First-principles data

Formula & Symmetry & Case & Method & Remark & Hole conductivity effective mass (directional harmonic mean) [m_e] \\
\hline
SiO$_{2}$ & P6$_{2}$22, no. 180 & biaxial ε$_{∥}$ = +1.5%, (10-10) plane & DFT-PBE & doubtful & 2.887 \\